Computed values

V$_{4}$CrMn (space group P4/mmm) | DFT (PBEsol) | density of states within about 0.4 eV of the Fermi level: 0.880 states/eV per atom
RuIr$_{3}$ (space group C2/m) | r2SCAN-L | density of states within about 0.4 eV of the Fermi level: 0.938 states/eV per atom
TaSn3S2Se6 (space group P3m1) | DFT-LDA | density of states within about 0.4 eV of the Fermi level: 0.232 states/eV per atom
Nb$_{13}$Rh$_{3}$ (space group Amm2), Au substituting for Rh (Au$_\text{Rh}$) (next to 12 Nb and 2 Rh), 1 of 6 replaced | HSE12s | density of states within about 0.4 eV of the Fermi level: 0.687 states/eV per atom
La$_{8}$Ge$_{5}$Sb (space group I-4) | optB86b-vdW | density of states within about 0.4 eV of the Fermi level: 0.672 states/eV per atom
PdWP$_{2}$ (space group P6$_{3}$/mmc), Se substituting for P (Se$_\text{P}$), 1 of 16 replaced | DFT (PBEsol) | density of states within about 0.4 eV of the Fermi level: 0.293 states/eV per atom
In$_{2}$Al$_{2}$P$_{3}$Sb (space group Cm) | optPBE-vdW | density of states within about 0.4 eV of the Fermi level: 0.092 states/eV per atom
Ba$_{2}$Ti$_{6}$O$_{13}$ (space group C2/m), Lu substituting for Ti (Lu$_\text{Ti}$) (site 3 of 3), 1 of 12 replaced | r2SCAN+SOC | density of states within about 0.4 eV of the Fermi level: 0.303 states/eV per atom
Ca2AgGa3Al4 (space group C222), Hg substituting for Ga (4-fold site), 1 in 9 | HSE03 | density of states within about 0.4 eV of the Fermi level: 0.260 states/eV per atom
SnPtSe$_{4}$ (space group P-3m1), Sb substituting for Sn (Sb$_\text{Sn}$), 1 of 4 replaced | rev-vdW-DF2 | density of states within about 0.4 eV of the Fermi level: 0.271 states/eV per atom
Ba$_{2}$IrPtGe (space group P4/nmm), Ga substituting for Ge (Ga$_\text{Ge}$), x_Ga = 25% | SOGGA | density of states within about 0.4 eV of the Fermi level: 0.379 states/eV per atom
Ru$_{4}$Ir (space group P-6m2), Pd substituting for Ru (Pd$_\text{Ru}$) (site 1 of 5), x_Pd = 12.5% | DFT (PBEsol) | density of states within about 0.4 eV of the Fermi level: 0.889 states/eV per atom
Hf$_{4}$O (space group Pm-3m), Zr substituting for Hf (Zr$_\text{Hf}$) (14-fold site), 1 of 32 replaced | r2SCAN+D3(BJ)+SOC | density of states within about 0.4 eV of the Fermi level: 0.675 states/eV per atom
Nb$_{2}$W$_{2}$Ge$_{3}$Si$_{5}$ (space group Pmm2) | DFT (PBEsol) | density of states within about 0.4 eV of the Fermi level: 0.274 states/eV per atom
B11 TiAu (space group P4/nmm), Na substituting for Ti (Na$_\text{Ti}$), 1 of 16 replaced | HSE12 | density of states within about 0.4 eV of the Fermi level: 0.418 states/eV per atom
B2 TiCo (space group Pm-3m), Pd substituting for Ti (Pd$_\text{Ti}$), 1 of 16 replaced | r2SCAN meta-GGA | density of states within about 0.4 eV of the Fermi level: 0.559 states/eV per atom | spin polarisation near the Fermi level: 51.45 % | net spin moment of the cell: 11.51 μB | largest spin moment on one atom: 1.377 μB